Computed values

## (2×1)-reconstructed Si(100) surface with each dimer capped by one NH2 and one H and all NH2 on the same side of the row, band of the antisymmetric deformation of CH3 bonded to C (mixed with the antisymmetric deformation of CH3 bonded to N; scissor of CH2 bonded to C and N; 7 modes per cell) at the reacting site after the step N-H* + Hf(NEtMe)4 → N-Hf(NEtMe)3* + HNEtMe, A_cell = 1.2 nm²
rev-vdW-DF2 results
remark: the product may have lower forms
intensity-weighted ⟨ν̃_harm⟩: 1441 1/cm

## HfZrO4 (space group Pc), Sc on Hf's site next to interstitial H, net spin 1 μB at charge +1 and 0 μB at charge 0, in a metastable form at charge +1
DD-r2SCAN results
remark: the host also self-traps holes; such values missed their lab check
vertical photoionisation energy for hole release from charge state +1: 2.25 eV

## non-crystalline In-Zn oxide of metal composition In:Zn = 1:3, In atom (bonded to 4 O at 2.04 to 2.08 Å), non-defective cell, melt-quench realization 5
DFT-r2SCAN results
remark: such values missed their lab check, which had only other elements; a learned potential made the glass
nuclear quadrupole interaction constant C_Q(¹¹⁵In): -202 MHz
quadrupole asymmetry parameter η: 0.84

## GeSe2 in the amorphous state, reaction Se-Se + H2S → Se-SH + H-Se of one molecule with one Se-Se bond, typical single bond, r = 2.35 Å, attacked Se (1 Se, 1 Ge), leaving Se (1 Se, 1 Ge, 94° to the bond)
transition-state theory on r2SCAN+rVV10 results
remark: not checked against measurements; a learned potential made the glass; the highest of 2 saddles; leaves out any barrier to the bond's final parting; a higher saddle may lie on the way; no tunnelling or back reaction
log10 of the frequency factor in s⁻¹ at 900 °C, zero-point term included: 12.8

## anatase TiO2(101), bare, reaction Zr(NMe2)4 → Zr(NMe2)3* + NMe2* (dissociative adsorption), lateral cell size 1.16 nm²
r2SCAN+rVV10 results
remark: crowded by its periodic images; the saddle covers only a later part of the step; charges from the smooth valence density
TS Bader charge summed over the atoms from the gas: 0.42 e

## clean Al(111), W atom (in F5W; bonded to 5 F, and to Al of the surface) of the adsorbed product of the step WF6 → WF5* + F*, at a coverage of 0.91/nm²
r2SCAN ΔSCF on r2SCAN+rVV10 geometries results
remark: its lab check passed, but had no case like this; its calibration, in a metal, may not carry over; the product may have lower forms; less sure for a transition metal in a compound
W 4f7/2 binding energy (referenced to the Fermi level, calibrated to one measured line): 32.81 eV

## additional C atom in a-Ta75Si25, results from individual cells averaged
r2SCAN on a learned potential's geometries results
remark: a learned potential made the glass
mean jump length a along the easiest percolation path: 1.5 Å

## AlInSeTe2 monolayer of the α-In2Se3 structure type, stacked Te-Al-Se-In-Te upward from the bottom, polar structure (tetrahedral metal below), homogeneous reversal with the lattice fixed, starting from tetrahedral metal below and octahedral above, s is the all-atom path length
r2SCAN+rVV10 results
remark: not checked against measurements
height of the central anion above the average metal height at s = 2.42 Å: -0.11 Å
height of the central anion above the average metal height at s = 2.78 Å: -0.21 Å
height of the central anion above the average metal height at s = 3.13 Å: -0.31 Å
height of the central anion above the average metal height at s = 3.42 Å: -0.38 Å
height of the central anion above the average metal height at s = 3.88 Å: -0.47 Å
height of the central anion above the average metal height at s = 4.24 Å: -0.52 Å

## V_O near the interface of amorphous HfO2 deposited on monolayer MoS2, layer: amorphous HfO2, distance from interface 2: 5.0 Å, bonded atoms: 3 Hf
TASK results
remark: one site in one model; shallow levels aren't counted; the defect moves or rebonds away from this site; a lower structure may be missing
lowest-energy charge state throughout the monolayer MoS2 gap: 2 e

## polar Pca2₁ phase of ZrO2 with 6.25 cat.% Al and H on 3.12% of anion sites, stress-free, one Zr30Al2O62H2 SQS, homogeneous ferroelectric reversal along the tetragonal-mediated path
DFT-PBEsol results
remark: not checked against measurements
switching barrier Eb: 44.5 meV per formula unit
ΔE(reversed − initial), same dopant site occupancy: 32.8 meV per formula unit
spontaneous polarization Ps (half the switched charge along c): 49.3 μC/cm2

## amorphous In-Ga-Zn-O (In:Ga:Zn = 2:1:1), In atom (bonded to 6 O; 3.39 Å from the defect) at interstitial H (charge +1; as a hydroxyl; nearest metals Ga at 2.3 Å, In at 2.6 Å, In at 2.8 Å, Ga at 3.1 Å and In at 3.2 Å)
LAK on r2SCAN geometries results
remark: such values missed their lab check, which had only other elements; a learned potential made the glass; includes a lasting rearrangement of the glass
nuclear quadrupole interaction constant C_Q(¹¹⁵In): -247 MHz

## polar α-In2Se3-type monolayer Al2Se3 covered with a monolayer of HfSe2, 1×1 on 1×1 supercell, polar layer strained to match, polarization pointing away from HfSe2, which sits on the sixfold-coordinated side
r2SCAN+rVV10 results
remark: not checked against measurements
E_VBM(HfSe2) − E_VBM(polar layer): 0.995 eV
HfSe2 VBM with respect to the vacuum level below the polar layer: -3.930 eV
E_CBM(HfSe2) − E_CBM(polar layer): -0.171 eV
EC of HfSe2 relative to E_vac on the polar-layer side of the stack: -3.029 eV

## SiC (space group F-43m, No. 216), Si-site Cr in the core of the 90° Si-core Shockley partial, Burgers vector 1/6⟨112⟩, line along ⟨110⟩, glide plane (111), core structure: glide set, with the double-period reconstruction, one defect per 12.3 Å of line
dielectric-dependent r2SCAN hybrid on r2SCAN geometries results
remark: the same calculation in r2SCAN missed its lab check in Si
defect–dislocation binding energy at midgap EF, q = +1 at the core and q = 0 in the bulk, positive for attraction: 1.12 eV

## the reaction Si3H8* + Br* → SiH3SiH2SiH2* + HBr* on Mo/Si-terminated tetragonal MoSi2(110)
rev-vdW-DF2 results
remark: not checked against measurements; an adsorbate has partly split; a bond is so stretched that an adsorbate may be little more than its pieces
reaction energy for separately adsorbed reactants and products: 1.10 eV

## clean Ru(0001), one impact of a neutral 25 eV Ar atom, 0 K slab, normal-incidence trajectory whose line lies 0.77 Å from one Ru at the top and 1.30 Å from another Ru 2.0 Å under the top, taken at the projectile's force maximum
r2SCAN molecular dynamics results
remark: one trajectory, not a mean
F_projectile: 55.1 eV/Å
d(projectile–nearest Ru): 1.54 Å
projectile position along the inward surface normal, with the highest host atom as zero: -1.22 Å
instantaneous projectile kinetic energy: 6.86 eV

## HfB2 (space group P6/mmm, No. 191), O diffusing interstitially, along the fastest direction [001], p(O2) = 1 bar, assuming a dilute solution and no compound formation
r2SCAN+rVV10 + harmonic transition-state theory on rescaled r2SCAN geometries and vibrations results
remark: not checked against measurements
base-10 logarithm of the permeability in atoms per meter per second at 100 °C: -20.5
base-10 logarithm of the permeability in atoms per meter per second at 400 °C: -3.3
base-10 logarithm of the permeability in atoms per meter per second at 800 °C: 4.8

## Rh (space group Fm-3m, No. 225), F_Rh–O_i pair (with F off-center), 108-site supercell, pair separation 3.93 Å, 1 common host neighbor, F coordinated by 1 Rh and O by 4 Rh
RPBE on rescaled r2SCAN geometries results
remark: not checked against measurements; may include binding to the vacancy beside F; the interaction reaches far, so further shells and periodic images may matter
binding energy (positive for attraction): 0.324 eV

## cubic Y2O3, N–N defect pair (NO–NO), spin-1/2 center with charge -1 and roughly C2 symmetry
DD-PBE0 on HSE06 geometries results
remark: this charge is never the stable one
total net spin on nitrogen atoms: 0.95 electrons
total net spin on oxygen atoms: 0.03 electrons
total net spin on yttrium atoms: 0.02 electrons

## zinc-blende GaAs (space group F-43m, No. 216), Zn interstitial (Zn_i), defect charge +1, spin moment 1 μB, phonon-electron scattering not included
PBEsol (partly with r2SCAN force constants) + T-matrix and Boltzmann transport results
remark: the same calculation in r2SCAN missed its lab check on dopants that give free carriers; the defect's scattering is probably a little low; leaves out scattering by the defect's spin or reorientation; from a small supercell, whose images affect the defect strongly
defect concentration giving ΔκL/κL,0 = −10% at 300 K: 1e+19 cm⁻³
defect concentration giving ΔκL/κL,0 = −50% at 300 K: 1.9e+20 cm⁻³

## monoclinic HfO2, W–La defect pair (WHf–LaHf), charge -2, spin 3/2, about C1 symmetry, nucleus: Hf with 7 O at 2.04 to 2.23 Å, 3.35 Å from the atom with the most spin
r2SCAN on HSE06 geometries results
remark: hardly checked against measurements for such a metal; the isotropic part lacks core polarization
isotropic hyperfine coupling constant of ¹⁷⁷Hf: 4.58 MHz
¹⁷⁷Hf dipolar HFC A_dip (A∥ = A_iso + 2A_dip): -0.12 MHz

## surface reaction Si3H8* → SiH3SiH2* + SiH3* over Si-terminated C54-phase TiSi2(111) pre-covered by 15.4 F atoms per square nanometre, lateral cell area: 1.36 nm²
optB88-vdW//rev-vdW-DF2 results
remark: the same calculation in rev-vdW-DF2 missed its lab check on clean surfaces' barriers; the layer has a lower arrangement that the search missed; the surface itself rearranges; counts from the reactant's rearranged layer; the top may be too high, as its layer is in a higher form than the reactant's; may include a further rebuilding of the surface; only an estimate, as no saddle converged
ETS relative to the gas-phase reactant: 2.51 eV

## β-Si3N4, Mg–B defect pair (MgSi–BSi), most stable configuration of each charge state
DD-r2SCAN results
remark: the pair may not be bound; not checked against measurements
min eig(Pij), elastic dipole tensor, q = -3, EF − E_VBM = 0 (positive for expansion): 1.3 eV
intermediate principal component of the defect elastic dipole in charge state -3, Fermi energy at the valence-band maximum, positive for a defect that expands the host: 9.1 eV
highest principal component of the elastic dipole tensor, P_max (charge state -3, Fermi level at the valence band maximum, positive for expansion of the host): 10.1 eV

## non-crystalline Ga-Zn oxide of metal composition Ga:Zn = 1:1, Zn atom (bonded to 4 O; 3.78 Å from the defect) at interstitial H (charge -1; as H on metal; nearest metals Zn at 1.6 Å, Zn at 1.8 Å, Ga at 3.1 Å, Ga at 3.2 Å and Zn at 3.3 Å)
HSE06 on r2SCAN geometries results
remark: such values missed their lab check; a learned potential made the glass; usually not the lowest form at this charge
⁶⁷Zn C_Q: -10.2 MHz

## bare Pd(111), surface Pd atom (bonded to 9 Pd, and to 2 C of the adsorbate; 0.1 Å above the adsorbate-free surface's top heavy atom; one of 2 alike) beside intact adsorbed aniline, coverage 0.95 per nm²
RPBE ΔSCF on r2SCAN+rVV10 geometries results
remark: its lab check passed, but had no case like this
Pd 3d5/2 binding energy (referenced to the Fermi level, calibrated to one measured line): 335.66 eV
palladium 3d5/2 core-electron binding energy shift (ΔCEBE) from the same level in the substrate: 0.57 eV

## Pd interstitial in a-Ta40W35Si25, geometry-optimized from the largest cavities, site average
RPBE on r2SCAN geometries results
remark: not checked against measurements; a learned potential made the glass; the glass settled further at some sites
solution energy relative to bulk Pd: 0.18 eV

## sapphire (Al2O3), Mg–C defect pair (MgAl–CO), most stable configuration of each charge state
DFT-r2SCAN results
remark: the supercell may bias an open shell's anisotropy; not checked against measurements
min eig(Pij), elastic dipole tensor, q = -1, EF − E_VBM = 0 (positive for expansion): 9.1 eV
intermediate principal component of the defect elastic dipole in charge state -1, Fermi energy at the valence-band maximum, positive for a defect that expands the host: 15.1 eV
highest principal component of the elastic dipole tensor, P_max (charge state -1, Fermi level at the valence band maximum, positive for expansion of the host): 23.7 eV

## clean W(100), one impact of a neutral 25 eV He atom, impacting along the normal, in-plane distances 1.86 Å and 1.91 Å from two uppermost W atoms, at 0 K
r2SCAN molecular dynamics results
remark: not checked against measurements; one trajectory, not a mean
relaxed retained-He depth below the host's top atom, negative above it: 5.4 Å
distance from the He that stays to the nearest W atom (after relaxing): 1.91 Å
number of unrestored bonds in the slab between the remaining atoms, after relaxing: 0.00

## parallel bilayer of CdI2-type ZnBr2 on PtSe2 with its upper layer shifted 5/12 of the cell's long diagonal from AbC CaB stacking, AbC AbC at 1/3, sites lettered bottom first, anions capitalized, common strained lattice
r2SCAN+rVV10 results
remark: not checked against measurements
relative stacking energy (AbC AbC taken as zero): 7.06 meV per unit cell
perpendicular distance between facing atomic planes of neighbouring layers: 3.299 Å
dipole potential step (upper vacuum relative to lower vacuum): 186.0 mV

## gaseous Ru(N2), name: (dinitrogen)ruthenium
binary-encounter-Bethe (BEB) theory on G0W0 levels//ωB97X-D3(BJ) results
remark: not checked against measurements
total electron ionization cross section at 50 eV: 11.6 Å²
total electron ionization cross section at 70 eV: 12.0 Å²
total electron ionization cross section at 100 eV: 11.7 Å²
total electron ionization cross section at 200 eV: 9.38 Å²
total electron ionization cross section at 500 eV: 5.60 Å²
total electron ionization cross section at 1000 eV: 3.42 Å²

## non-crystalline In-Ga oxide of metal composition In:Ga = 1:1, O atom (of those within 4 Å) whose 1s level changes most at an O vacancy (charge 0)
r2SCAN with a full core hole results
remark: such values missed their lab check; a learned potential made the glass; some sites may ionize in a larger cell; some sites aren't minima in HSE06; some sites include a lasting rearrangement of the glass
O K-edge XAS center-of-mass shift vs. the same atom with no defect (avg. of the 3 sites with 2 O–In and 2 O–Ga bonds): -0.34 eV
averaged shift in the mean absorption energy of the O K edge relative to the same atom without the defect, 3 sites bonded to 3 In: 0.18 eV
O K-edge XAS center-of-mass shift vs. the same atom with no defect (avg. of the 3 sites with 3 O–In and 1 O–Ga bonds): -0.16 eV
O K-edge XAS center-of-mass shift vs. the same atom with no defect (avg. of the 5 sites with 1 O–In and 2 O–Ga bonds): 0.07 eV

## Q³ α-cristobalite SiO2(101) surface (4.9 SiOH nm⁻²), band of the bend of OH bonded to Zr (2 modes per cell) at the reacting site before the step Zr-O-H* + Hf(NMe2)4 → Zr-O-Hf(NMe2)3* + HNMe2 (earlier: ZrCl4 binds at O-H and loses Cl as HCl, then H2O replaces the grafted group's Cl with OH, releasing HCl (three times)), A_cell = 1.6 nm²
r2SCAN+rVV10 results
remark: not checked against measurements; less sure, as it couples to atoms that were held
IR intensity per cell from the dynamic dipole normal to the surface: 3.3 km/mol

## CaF2 (space group Fm-3m, No. 225), Na–La defect pair (NaCa–LaCa), charge 0, atom: Na with 8 F at 2.35 to 2.51 Å, part of the defect
r2SCAN ΔSCF results
remark: such values missed their lab check, which had only other elements
Na 1s XPS chemical shift vs. Na on the Ca site (q = -1): 0.55 eV
initial-state component of the Na 1s XPS chemical shift, referenced to sodium substituting for calcium in the -1 charge state: 0.56 eV
Na 1s XPS shift due to final-state effects (referenced to sodium substituting for calcium in the -1 charge state): -0.01 eV